- Co2LaO12Sr3Ta2 [Pm]: r²SCAN+U energy above hull (E_hull) 0.0 meV atom⁻¹, calculated density 7.06 g/cm3, formation energy with SOC -2.981 eV/atom
- AuCaSnZn2 [I4mm]: DFT-r2SCAN Sn 5p electron count per atom (filled states) 3.9, barycentre of the filled part of the Sn 5p band referenced to the Fermi energy -2.53 eV